Simulation summary

Formula, Symmetry, Case, Functional, Result, lab value
InBiTe2, R3m, -, mTASK, calculated smallest valence-to-conduction band gap at the same k-point 0.862 eV, -
chalcopyrite ZnGeAs2, -, -, LC-ωPBE, calculated smallest valence-to-conduction band gap at the same k-point 5.809 eV, "band gap 1.15 eV (chalcopyrite, at Γ)"
SrSiNb2O8, C2/m, -, HSE12s, calculated smallest valence-to-conduction band gap at the same k-point 6.397 eV; hole eff. mass (directional harmonic avg.) 1.428 mₑ; Hill-averaged shear modulus GH 36.33 GPa; aggregate Young's modulus Y (VRH) 91.43 GPa; Poisson's ratio (Voigt–Reuss–Hill average) 0.258; aggregate compressional wave velocity VP 5.193 km s⁻¹, -
YAlN2, P2/m, on the lattice of ScAlN2, HSE06, calculated smallest valence-to-conduction band gap at the same k-point 1.209 eV, -
Mg7S2Se3Te2, R3m, -, DD-r2SCANH, calculated smallest valence-to-conduction band gap at the same k-point 2.974 eV, -
GaO, Immm, -, DSH, calculated smallest valence-to-conduction band gap at the same k-point 3.884 eV, -
layered perovskite Sr2Nb2O7, Cmc2_1, -, HSE06, calculated smallest valence-to-conduction band gap at the same k-point 4.291 eV, band gap 4.1 eV ((110) layered perovskite)
Zn2TiO4, C2/m, -, PBEsol, calculated smallest valence-to-conduction band gap at the same k-point 2.355 eV, "Zn2TiO4 (cubic inverse spinel, Fd-3m): optical gap 3.44 eV (direct Tauc plot, phase assigned within multiphase powder, diffuse reflectance Tauc plot)"